crystal, space group, system, functional, DOS near EF (about ±0.4 eV) [states/eV per atom]
tetragonal yttrium zinc rhodium germanide (YZnRhGe2), "I-4m2, #119", -, OFR2, 0.423
Sc4Rh2PtGa, R-3m, -, vdW-DF-cx, 0.577
tin monoxide, -, "N-for-O substitution in a sheet, 12.5% N-doped", DFT-r2SCAN, 0.233
rhombohedral Mg9LaY2 intermetallic, "R-3m, #166", "K-for-La substitution, 1 of 4 replaced", AM05, 0.883